* RaCd2P2 (P-3m1): HSE06 enthalpy of formation -0.64 eV/atom
* Ca₂Pd₃Si (R3̄m): LDA (remark: doubtful: it includes the strain energy of another functional's geometry) enthalpy of formation -0.86 eV/atom
* AgInSTe (Cc): PBEsol enthalpy of formation -0.31 eV/atom
* Be2Si2BiSb3 (C2): SCAN (remark: doubtful: it includes the strain energy of another functional's geometry) enthalpy of formation 0.14 eV/atom
* MgHgSn2As2P2 (C2): SCAN (remark: doubtful: it includes the strain energy of another functional's geometry) enthalpy of formation -0.18 eV/atom
* barium antimonate (C2/m): PBEsol enthalpy of formation -1.81 eV/atom
* Ca2Mg2Au4AlGa (C222): r²SCAN enthalpy of formation -0.66 eV/atom
* Ca₄TeSBr₂ (P2/m): r²SCAN enthalpy of formation -1.85 eV/atom
* Ta2CSi (Pmn21): r²SCAN enthalpy of formation -0.41 eV/atom
* Hf₂Zn (I4/mmm): TPSS enthalpy of formation -0.18 eV/atom
* VTiCN (R3̄m): r²SCAN enthalpy of formation -1.21 eV/atom
* HfTiNi₄ (F4̄3m): WC (remark: doubtful: it includes the strain energy of another functional's geometry) enthalpy of formation -0.45 eV/atom
* Mo₂IrNi (P4/mmm): PBEsol enthalpy of formation -0.16 eV/atom
* BeSiBiSb (Cc): r²SCAN+SOC enthalpy of formation 0.18 eV/atom
* Ba₃SrC₈ (C2): PBEsol enthalpy of formation 0.12 eV/atom
* HgZnSi2Bi4 (I-4): HSE06 enthalpy of formation 0.21 eV/atom
* HfCuSn (F4̄3m): vdW-DF3-opt1 enthalpy of formation -0.22 eV/atom
* α-TiPt: r²SCAN+D3(BJ)-ATM+SOC enthalpy of formation -1.00 eV/atom
* ZrN₂O₆F₂ (P3̄m1): rVV10 enthalpy of formation -1.00 eV/atom
* Mg₄AuSn (I422): SCAN enthalpy of formation -0.33 eV/atom
* BaCoAsO₆ (P312): SOGGA enthalpy of formation -1.59 eV/atom
* Ca4P2ClI (R-3m): mBEEF enthalpy of formation -1.75 eV/atom
* KLi2SbS4 (I-42m): optB86b-vdW (remark: doubtful: it includes the strain energy of another functional's geometry) enthalpy of formation -1.00 eV/atom
* CsK₃Au₂As₂ (Pm): LDA (remark: doubtful: it includes the strain energy of another functional's geometry) enthalpy of formation -0.50 eV/atom